Computed values

## Sc2AlTl in Fm-3m
LDA results
wavenumber of the lowest-lying optical phonon at the Brillouin zone centre (negative if imaginary): 145.1 1/cm

## Ti4N3 in Cmmm, -0.75% uniaxial strain along [010]
GFN1-xTB (tight binding) results
ΔE vs. the undeformed cell: 0.456 meV/atom
uniaxial stress (tension positive): -1.000 GPa

## SrPb3Ga4O10 in P1
PBEsol results
remark: without LO-TO splitting
highest-frequency Γ mode without LO–TO splitting: 755 1/cm

## Ta2Nb2Pt in Cm, +3.6% uniaxial strain along [010], other dimensions held
SevenNet-l3i5 (machine-learned potential) results
wavenumber of the lowest-lying optical phonon at the Brillouin zone centre (negative if imaginary): 79.30 1/cm